{"compound": "α-cristobalite SiO2(101) surface with 2.4 trimethylsiloxy groups/nm² and 2.4 OH/nm²", "system": "etch step (*O)Si(CH3)3 + FNO(g) → (*O)SiF(CH3)2 + CH3(NO)(g) (FNO replacing CH3), cell area 1.63 nm²", "method": "HSE06-D3(BJ)//r2SCAN+rVV10", "remark": "r2SCAN+rVV10 missed its lab check on barriers; a lower path may exist", "activation barrier relative to the adsorbed state [eV]": 1.50, "ΔE_TS (relative to the separated reactants) [eV]": 1.40, "overall energy barrier, desorption included (largest energy rise from any state to any later state) [eV]": 1.50}
{"compound": "Si(100)-(2×1), with one H on each dimer atom", "system": "etch step (*Si)2(*SiH)SiCl + HCl(g) → (*Si)(*SiH)SiCl2 + *SiH (HCl breaking the Si-Si back bond), 1.18 nm² cell", "method": "HSE06-D3(BJ)//r2SCAN+rVV10", "remark": "r2SCAN+rVV10 missed its lab check on barriers; other bonds change too", "activation barrier relative to the adsorbed state [eV]": 1.67, "ΔE_TS (relative to the separated reactants) [eV]": 1.43, "reverse activation energy [eV]": 1.52, "overall energy barrier (largest energy rise from any state to any later state) [eV]": 1.67}